Calculated properties

[r²SCAN] AlN in P63mc, ordered alloy with B on 1 of 2 Al sites, wurtzite structure, neutral AlBN2 cell of symmetry Cm, B fills whole (0001) planes, in shear on (10-10) along [-12-10], other stresses relaxed (remark: the cell distorts with no load, and only one orientation of that was followed; B has broken a bond, so the cell is no longer wurtzite): smallest aluminum–nitrogen separation at maximum stress between atoms that were neighbours at zero strain = 1.85 angstrom, maximum Al–N bond length at peak stress (bonds as defined in the unstrained crystal) = 1.94 angstrom, smallest boron–nitrogen separation at maximum stress between atoms that were neighbours at zero strain = 1.49 angstrom, maximum B–N bond length at peak stress (bonds as defined in the unstrained crystal) = 1.50 angstrom